FeCu (R3̄m, rhombohedral); EAM (force field); VRH shear modulus G 34.59 GPa; Young's modulus (Voigt–Reuss–Hill average) 95.54 GPa; elastic stiffness coefficient c11 216.4 GPa; elastic stiffness coefficient c12 101.5 GPa; elastic stiffness coefficient c13 81.35 GPa; elastic stiffness coefficient c33 242.8 GPa
3C-SiC (F-43m); GGA-PBEsol (remark: doubtful: it includes the strain energy of another functional's geometry); energy per atom referenced to the R3m structure 1.22 meV per atom